Simulation summary

BEEF-vdW run on rhombohedral Co4Ni2Al9 [R3] finished: near-Fermi-level density of states (DOS, window half-width ≈ 0.4 eV) = 0.652 states/eV per atom, mixing energy relative to Co2Al3 and Ni2Al3 in the P-3m1 structure = -3.852 meV/atom
DFT-r2SCAN run on tetragonal Mg4NbPd5 [P4/mmm], neutral niobium vacancy (VNb), supercell of 40 atoms finished: near-Fermi-level density of states (DOS, window half-width ≈ 0.4 eV) = 0.386 states/eV per atom
DFT-PBEsol run on trigonal CaMg3Al8 [P3m1] finished: near-Fermi-level density of states (DOS, window half-width ≈ 0.4 eV) = 0.436 states/eV per atom
OFR2 run on tetragonal indium bismuthide (InBi) [P4/nmm] finished: near-Fermi-level density of states (DOS, window half-width ≈ 0.4 eV) = 0.343 states/eV per atom
TM run on Mg4IrPdGe2 [P-6m2], Sn substituting for Ge (next to 3 Ir), 25% Sn finished: near-Fermi-level density of states (DOS, window half-width ≈ 0.4 eV) = 0.212 states/eV per atom
DFT-PBEsol run on trigonal Y3Ni2AuIn3 [P31m], neutral oxygen interstitial defect (O_i), supercell of 27 atoms finished: near-Fermi-level density of states (DOS, window half-width ≈ 0.4 eV) = 0.582 states/eV per atom
DFT-PBEsol run on tetragonal VNi5In [P4/mmm], nickel-site manganese (Mn_Ni) (10-fold site), substitution level 1/20 finished: near-Fermi-level density of states (DOS, window half-width ≈ 0.4 eV) = 0.697 states/eV per atom, spin polarization near the Fermi level = -19.19 %, net spin magnetization integrated over the cell = 1.926 Bohr magnetons, largest atomic spin magnetic moment = 2.246 Bohr magnetons
DFT-r2SCAN run on L12 Fe3Pt [Pm-3m], Sn substituting for Pt, 1 in 8 finished: near-Fermi-level density of states (DOS, window half-width ≈ 0.4 eV) = 0.823 states/eV per atom, spin polarization near the Fermi level = -69.84 %, largest atomic spin magnetic moment = 2.916 Bohr magnetons
vdW-DF2 run on trigonal Hf3Ta2S3Se7 [P3m1] finished: near-Fermi-level density of states (DOS, window half-width ≈ 0.4 eV) = 0.338 states/eV per atom
DFT-PBEsol run on tetragonal Pd2NiZn [P4/mmm] finished: near-Fermi-level density of states (DOS, window half-width ≈ 0.4 eV) = 1.001 states/eV per atom
r²SCAN+D3(BJ)-ATM run on trigonal Au3Ag7Al [P3], neutral gold vacancy (VAu), supercell of 33 atoms finished: near-Fermi-level density of states (DOS, window half-width ≈ 0.4 eV) = 0.275 states/eV per atom
DFT-PBEsol run on CrAl3 [I4/mmm], Mn substituting for Cr, 1 in 8 finished: near-Fermi-level density of states (DOS, window half-width ≈ 0.4 eV) = 0.381 states/eV per atom, spin polarization near the Fermi level = -7.73 %, net spin magnetization integrated over the cell = 0.182 Bohr magnetons, largest atomic spin magnetic moment = 2.166 Bohr magnetons
DFT-PBEsol run on rhombohedral IrPdPtAgO6 [R3] finished: near-Fermi-level density of states (DOS, window half-width ≈ 0.4 eV) = 0.625 states/eV per atom, polycrystalline shear modulus in the Voigt-Reuss-Hill approximation = 26.31 GPa, Young's modulus E in the Hill approximation = 75.28 GPa, second-order elastic constant C11 = 253.9 GPa, second-order elastic constant C12 = 192.0 GPa, second-order elastic constant C13 = 155.5 GPa
DFT-r2SCAN run on tetragonal ScFeGe [P4/nmm], iron-site chromium (CrFe), substitution level 1/8 finished: near-Fermi-level density of states (DOS, window half-width ≈ 0.4 eV) = 0.595 states/eV per atom, spin polarization near the Fermi level = -15.84 %, net spin magnetization integrated over the cell = 23.1 Bohr magnetons, largest atomic spin magnetic moment = 2.900 Bohr magnetons
HISS run on orthorhombic LuNiGa2 [Cmcm] finished: near-Fermi-level density of states (DOS, window half-width ≈ 0.4 eV) = 0.287 states/eV per atom
DFT-r2SCAN run on hexagonal U3Fe2NiAl3 [P-62m], aluminum-site cadmium (CdAl), substitution level 1/9 (remark: doubtful) finished: near-Fermi-level density of states (DOS, window half-width ≈ 0.4 eV) = 1.137 states/eV per atom, spin polarization near the Fermi level = 47.20 %, net spin magnetization integrated over the cell = 12.72 Bohr magnetons, largest atomic spin magnetic moment = 2.162 Bohr magnetons
DFT-HSE06 run on Pd3Ag2Al [C2/m], neutral Pd vacancy (13-fold site), 36-atom cell finished: near-Fermi-level density of states (DOS, window half-width ≈ 0.4 eV) = 0.220 states/eV per atom
rev-vdW-DF2 run on trigonal Rh2Te [P31m] finished: near-Fermi-level density of states (DOS, window half-width ≈ 0.4 eV) = 0.825 states/eV per atom
DFT-HSE06 run on hexagonal TaCrAlC [P-6m2] finished: near-Fermi-level density of states (DOS, window half-width ≈ 0.4 eV) = 0.271 states/eV per atom, spin polarization near the Fermi level = 25.45 %, largest atomic spin magnetic moment = 2.067 Bohr magnetons
DFT-r2SCAN run on rhombohedral Mg6In8Ga [R-3], neutral indium vacancy (VIn) (next to 1 Ga, 7 In and 5 Mg), supercell of 30 atoms finished: near-Fermi-level density of states (DOS, window half-width ≈ 0.4 eV) = 0.386 states/eV per atom
DFT-HSE06 run on hexagonal ZrTaMo2S8 [P-6m2], neutral molybdenum-on-sulfur antisite (MoS) (site 2 of 4), supercell of 36 atoms finished: near-Fermi-level density of states (DOS, window half-width ≈ 0.4 eV) = 0.276 states/eV per atom
HSEsol run on Ti4N [Cmmm], C substituting for N, 1 in 6 finished: near-Fermi-level density of states (DOS, window half-width ≈ 0.4 eV) = 0.431 states/eV per atom
r²SCAN+SOC run on monoclinic Hf5AlSn2 [C2/c], neutral tin vacancy (VSn), supercell of 32 atoms finished: near-Fermi-level density of states (DOS, window half-width ≈ 0.4 eV) = 0.828 states/eV per atom
DFT-HSE06 run on hexagonal Zr2Ru12Si7 [P-6] finished: near-Fermi-level density of states (DOS, window half-width ≈ 0.4 eV) = 0.591 states/eV per atom
DFT-PBEsol run on SnSi15 [P3m1], neutral Si vacancy (site 8 of 15), 64-atom cell finished: near-Fermi-level density of states (DOS, window half-width ≈ 0.4 eV) = 0.121 states/eV per atom
AM05 run on monoclinic Ni5Pt3Sn8 [C2/m] finished: near-Fermi-level density of states (DOS, window half-width ≈ 0.4 eV) = 0.430 states/eV per atom
DFT-PBEsol run on orthorhombic molybdenum diarsenide (MoAs2) [Cmc21], neutral molybdenum vacancy (VMo), supercell of 36 atoms finished: near-Fermi-level density of states (DOS, window half-width ≈ 0.4 eV) = 0.316 states/eV per atom
DFT-PBEsol run on cubic molybdenum mononitride (MoN) [Pm-3m] finished: near-Fermi-level density of states (DOS, window half-width ≈ 0.4 eV) = 0.359 states/eV per atom
DFT-r2SCAN run on monoclinic Y4GaAsS2 [P2/m] finished: near-Fermi-level density of states (DOS, window half-width ≈ 0.4 eV) = 0.283 states/eV per atom
r²SCAN+rVV10 run on tetragonal RuCuAl4 [I4/mmm], ruthenium-site cobalt (CoRu), substitution level 1/4 finished: near-Fermi-level density of states (DOS, window half-width ≈ 0.4 eV) = 0.436 states/eV per atom
HSE06+D3(BJ) run on trigonal Hf3Zr2S8Te2 [P-3m1], sulfur-site phosphorus (PS) (site 1 of 4), substitution level 1/32 finished: near-Fermi-level density of states (DOS, window half-width ≈ 0.4 eV) = 0.106 states/eV per atom
r²SCAN+SOC run on niobium gallium carbide MAX phase [P63/mmc], niobium-site magnesium (MgNb), substitution level 1/16 finished: near-Fermi-level density of states (DOS, window half-width ≈ 0.4 eV) = 0.363 states/eV per atom